Simulation summary

When Cd2Hg2ZnS5 (Cm) is calculated with HSE06 hybrid DFT, the separation of the closest pair of atoms is 2.355 angstrom.

When InAlPSb (Cc) is calculated with HSE06 hybrid DFT, the separation of the closest pair of atoms is 2.390 angstrom.

We ran GGA-PBEsol on monoclinic intermetallic PtNi2Cu3 (No. 8) and found that its separation of the closest pair of atoms is 2.457 angstrom.

When monoclinic Co3PdSiGe3 (No. 8) is calculated with r2SCAN meta-GGA, the separation of the closest pair of atoms is 2.218 angstrom.